Computed values

| Formula | Case | Functional | Remark | Energy of the heaped or upright form less the flat-lying form [eV] |
|---|---|---|---|---|
| 2-atom Ir cluster on α-cristobalite SiO2(101) at 4.9 Cl nm⁻² | adsorption only, no surface reaction | HSE06+D3(BJ)//r²SCAN+rVV10 | the same calculation in r2SCAN+rVV10 missed its lab check; an atom lies within the surface; rests on an intact structure that is metastable against reacting with the surface | 0.52 |
| AlN(10-10)-supported Ni_4 cluster (bare support) | adsorption only, no surface reaction | HSE06+D3(BJ)//r²SCAN+rVV10 | the same calculation in r2SCAN+rVV10 missed its lab check; the flat form isn't level | 0.11 |
| 6-atom Bi cluster on the bare α-Al2O3(0001) surface | adsorption only, no surface reaction | GGA-PBEsol | the same calculation in r2SCAN+rVV10 missed its lab check; the flat form isn't level | -0.76 |
| TiC(100)-supported Co_3 cluster (bare support) | adsorption only, no surface reaction | r²SCAN+rVV10 | this method missed its lab check; its magnetic state differs between methods | 1.76 |
| 4-atom Fe cluster on bare Ti-terminated TiN(111) | adsorption only, no surface reaction | GGA-PBEsol | the same calculation in r2SCAN+rVV10 missed its lab check; the slab's magnetism may be an artefact; its magnetic state differs between methods | 1.47 |
| supported Mo_3 cluster on 1L SnS2 (1T polytype) | adsorption only, no surface reaction | GGA-PBEsol | the same calculation in r2SCAN+rVV10 missed its lab check; a much lower form may have been missed; rests on an intact structure that is metastable against reacting with the surface; the flat form isn't level | 1.62 |
| cluster of 6 Ir atoms on W(110) | adsorption only, no surface reaction | RPBE | the same calculation in r2SCAN+rVV10 missed its lab check | 3.41 |
| cluster of 4 Ru atoms on Ir(111) | adsorption only, no surface reaction | GGA-PBEsol | the same calculation in r2SCAN+rVV10 missed its lab check | 1.15 |
| 6-atom Au cluster on clean Si(100), p(2×2) asymmetric-dimer reconstruction | adsorption only, no surface reaction | HSE06+D3(BJ)//r²SCAN+rVV10 | the same calculation in r2SCAN+rVV10 missed its lab check; a larger cell may hold a lower, longer shape; rests on an intact structure that is metastable against reacting with the surface | 0.97 |
| Ta_6 supported on bare W2N(001) with the tetragonal β-Mo2N structure | adsorption only, no surface reaction | r²SCAN+rVV10 | this method missed its lab check; a larger cell may hold a lower, longer shape; rests on an intact structure that is metastable against reacting with the surface; the slab's magnetism may be an artefact; the surface is metastable, as it has a lower form | 0.69 |
| 6-atom Ag cluster on Ru(0001), with a full layer of H in fcc hollows | adsorption only, no surface reaction | RPBE | the same calculation in r2SCAN+rVV10 missed its lab check | -0.37 |
| cluster of 6 Au atoms on Rh(111) | adsorption only, no surface reaction | RPBE | the same calculation in r2SCAN+rVV10 missed its lab check; a larger cell may hold a lower, longer shape | 0.46 |
| a 6-atom Cu cluster on 4H-SiC(0001), with one H on each top Si atom | unreacted with the surface | r²SCAN+rVV10 | this method missed its lab check; rests on an intact structure that is metastable against reacting with the surface | -0.20 |
| supported Mo_4 cluster on 1L PtSe2 (1T polytype) | adsorption only, no surface reaction | r²SCAN+rVV10 | this method missed its lab check; rests on an intact structure that is metastable against reacting with the surface; the heaped form may be barely stable, or a saddle; the flat form isn't level | -0.19 |
| Au_2 cluster on monolayer WSe2 | adsorption only, no surface reaction | r²SCAN+rVV10 | this method missed its lab check | -0.35 |
| a 5-atom Au cluster on bare monoclinic HfO2(-111) | unreacted with the surface | GGA-PBEsol | the same calculation in r2SCAN+rVV10 missed its lab check; rests on an intact structure that is metastable against reacting with the surface | -0.08 |
| Mn_5 cluster on monolayer WS2 | adsorption only, no surface reaction | r²SCAN+rVV10 | this method missed its lab check; the flat form isn't level | -0.37 |
| 4-atom Mo nucleus on a substrate-free MoS2 monolayer with one S vacancy for every 16 top S sites | adsorption only, no surface reaction | r²SCAN+rVV10 | this method missed its lab check; rests on an intact structure that is metastable against reacting with the surface; the flat form isn't level | -0.18 |
| a 5-atom Au cluster on bare WC(0001), ending in W | unreacted with the surface | RPBE | the same calculation in r2SCAN+rVV10 missed its lab check; a larger cell may hold a lower, longer shape | 0.30 |
| ZrN(100)-supported Cu_6 cluster (bare support) | adsorption only, no surface reaction | r²SCAN+rVV10 | this method missed its lab check; the flat form isn't level | -0.42 |
| supported Ti_4 cluster on 1L HfS2 (1T polytype) | adsorption only, no surface reaction | r²SCAN+rVV10 | this method missed its lab check | 0.07 |
| 2-atom rhodium cluster supported on bare β-Mo2N(001) | adsorption only, no surface reaction | GGA-PBEsol | the same calculation in r2SCAN+rVV10 missed its lab check; rests on an intact structure that is metastable against reacting with the surface | 2.38 |
| GaN(10-10)-supported Rh_4 cluster (bare support) | adsorption only, no surface reaction | GGA-PBEsol | the same calculation in r2SCAN+rVV10 missed its lab check; a larger cell may hold a lower, longer shape | 0.51 |
| a 4-atom Ni cluster on bare cubic TaN(100), distorted | unreacted with the surface | RPBE | the same calculation in r2SCAN+rVV10 missed its lab check; a much lower form may have been missed; the heaped form may be barely stable, or a saddle; a soft, vacancy-free slab, unlike the real crystal; the flat form isn't level | 0.53 |
| a 6-atom In cluster on monolayer h-BN | unreacted with the surface | GGA-PBEsol | the same calculation in r2SCAN+rVV10 missed its lab check | -0.37 |
| TaC(100)-supported Ru_5 cluster (bare support) | adsorption only, no surface reaction | RPBE | the same calculation in r2SCAN+rVV10 missed its lab check | -0.30 |
| cluster of 2 Pt atoms on Cu(100) | adsorption only, no surface reaction | r²SCAN+rVV10 | this method missed its lab check | 2.92 |
| Ru_4 adsorbed on pristine rutile TiO2(110) | adsorption only, no surface reaction | r²SCAN+rVV10 | this method missed its lab check; depends on the slab's thickness | -0.06 |
| Ni_6 cluster on graphene | adsorption only, no surface reaction | GGA-PBEsol | the same calculation in r2SCAN+rVV10 missed its lab check | -1.11 |
| a 3-atom Ir cluster on bare wurtzite ZnO(10-10) | unreacted with the surface | r²SCAN+rVV10 | this method missed its lab check; a much lower form may have been missed; rests on an intact structure that is metastable against reacting with the surface; the flat form isn't level | 0.72 |
| a 4-atom Ag cluster on bare GaAs(110) | unreacted with the surface | rev-vdW-DF2 | the same calculation in r2SCAN+rVV10 missed its lab check; the flat form isn't level | 0.89 |
| a 5-atom Pt cluster on bare MgO(100) | unreacted with the surface | GGA-PBEsol | the same calculation in r2SCAN+rVV10 missed its lab check; the flat form may be barely stable, or a saddle | -2.38 |